Relaxed structures from a DFT study of the gas-phase reaction Hf(MeCp)2(CH3)2 + Si(OH)2(OSiH3)2 → Hf(OSi(OH)(OSiH3)2)(MeCp)2(CH3) + CH4; second reactant: a molecular model of a geminal silanol, surface modeled: silica

They can include metastable forms and fragments. Learned potentials proposed many of the starting structures.

A free molecule (13 C, 24 H, 1 Hf, 4 O and 3 Si atoms, singlet), relaxed in ωB97X-D3(BJ):
45
pbc="F F F"
Hf -0.95 -0.737 0.277
C -0.085 -2.196 -1.217
H 0.989 -2.359 -1.024
H -0.167 -1.783 -2.238
H -0.569 -3.188 -1.229
C 2.331 -1.402 1.347
H 2.619 -2.372 0.917
H 2.461 -0.639 0.563
H 3.031 -1.169 2.164
C 0.914 -1.436 1.848
C 0.011 -2.53 1.763
H 0.24 -3.501 1.323
C -1.227 -2.141 2.328
H -2.116 -2.764 2.42
C -1.096 -0.797 2.771
H -1.861 -0.204 3.27
C 0.223 -0.371 2.48
H 0.63 0.622 2.669
C -1.916 0.946 -2.649
H -1.442 1.894 -2.362
H -2.703 1.168 -3.389
H -1.159 0.317 -3.141
C -2.5 0.258 -1.448
C -2.839 -1.116 -1.342
H -2.715 -1.861 -2.127
C -3.356 -1.356 -0.043
H -3.708 -2.314 0.34
C -3.347 -0.124 0.66
H -3.695 0.036 1.679
C -2.813 0.866 -0.203
H -2.632 1.913 0.042
O 0.234 0.77 -0.259
Si 0.891 2.218 -0.276
O -0.299 3.34 -0.384
H -0.035 4.26 -0.297
O 1.761 2.526 1.074
Si 3.326 2.349 1.525
H 3.366 1.659 2.84
H 4.08 1.544 0.53
H 3.962 3.685 1.657
O 1.917 2.335 -1.545
Si 2.434 1.171 -2.585
H 1.332 0.73 -3.477
H 2.957 -0.004 -1.843
H 3.523 1.756 -3.406

The reactants' complex (14 C, 28 H, 1 Hf, 4 O and 3 Si atoms, singlet), relaxed in ωB97X-D3(BJ):
50
pbc="F F F"
Hf 1.128 -0.224 0.675
C -0.138 -1.952 1.447
H -1.017 -1.793 2.093
H -0.358 -2.802 0.781
H 0.648 -2.321 2.139
C 3.022 -0.883 1.728
H 3.354 -1.873 1.37
H 3.872 -0.19 1.603
H 2.849 -0.975 2.815
C 0.06 0.166 4.055
H -0.813 -0.496 3.966
H 0.932 -0.451 4.323
H -0.128 0.86 4.89
C 0.299 0.926 2.782
C 1.507 1.564 2.405
H 2.435 1.549 2.976
C 1.311 2.203 1.155
H 2.056 2.78 0.608
C -0.035 1.979 0.76
H -0.506 2.339 -0.152
C -0.654 1.19 1.759
H -1.683 0.832 1.743
C 4.191 -0.42 -1.227
H 4.515 0.546 -0.811
H 4.604 -1.219 -0.597
H 4.633 -0.517 -2.233
C 2.695 -0.506 -1.314
C 1.908 -1.686 -1.234
H 2.286 -2.683 -1.006
C 0.558 -1.351 -1.505
H -0.283 -2.04 -1.53
C 0.49 0.047 -1.712
H -0.407 0.623 -1.932
C 1.81 0.566 -1.589
H 2.101 1.609 -1.719
O -4.899 -0.251 -1.197
H -5.39 -0.985 -0.817
Si -3.268 -0.316 -1.134
O -2.85 -0.985 0.282
H -1.933 -1.235 0.47
O -2.624 -1.169 -2.356
Si -2.313 -0.981 -3.959
H -3.538 -1.278 -4.744
H -1.239 -1.931 -4.333
H -1.879 0.411 -4.24
O -2.765 1.225 -1.296
Si -3.489 2.69 -1.091
H -2.427 3.719 -1.218
H -4.109 2.78 0.254
H -4.518 2.91 -2.136
